Computed values

| Compound | Case | Theory | Remark | Result |
|---|---|---|---|---|
| interface model of monoclinic HfO2(001) on a-SiO2 | O vacancy with 2 Al in place of 2 Hf beside it (charge -2; 1.3 Å into the monoclinic HfO2 from the interface; nearest its centre are Al at 1.2 Å, Al at 1.6 Å and O at 2.4 Å) in a stack | PBEsol on HSE06 geometries | atoms' shifts narrowly missed their lab check; one small model of the interface; includes a wider rearrangement of the stack | initial-state Hf 4f binding energy shift due to the defect, for a single atom 4.7 Å from the defect centre -0.45 eV |
| HfO2 on In3GaZn2O8 (both amorphous) | O vacancy (charge +2; 0.7 Å into the amorphous In3GaZn2O8 from the interface; nearest its centre are O at 1.9 Å, O at 2.3 Å and Hf at 2.3 Å) in a stack | PBEsol on HSE06 geometries | atoms' shifts narrowly missed their lab check; one small model of the interface | initial-state Hf 4f binding energy shift due to the defect, for a single atom 3.5 Å from the defect centre 0.40 eV; initial-state O 1s binding energy shift due to the defect, for a single atom 3.5 Å from the defect centre 0.02 eV; initial-state O 1s binding energy shift due to the defect, for a single atom 3.6 Å from the defect centre 0.30 eV; initial-state Zn 2p binding energy shift due to the defect, for a single atom 3.6 Å from the defect centre 0.49 eV |
| film of HfO2 on SiO2-covered Si(110) | O vacancy (charge 0; 1.0 Å into the amorphous SiO2 from the SiO2/HfO2 interface nearest the channel's upper face; nearest its centre are Si at 1.4 Å, Hf at 2.2 Å and O at 2.5 Å) in a stack | PBEsol on HSE06 geometries | atoms' shifts narrowly missed their lab check; one small model of the interface | initial-state Hf 4f binding energy shift due to the defect, for a single atom 3.8 Å from the defect centre 0.02 eV; initial-state O 1s binding energy shift due to the defect, for a single atom 4.0 Å from the defect centre 0.09 eV; initial-state Hf 4f binding energy shift due to the defect, for a single atom 4.1 Å from the defect centre -0.03 eV; initial-state Si 2p binding energy shift due to the defect, for a single atom 4.1 Å from the defect centre -0.16 eV |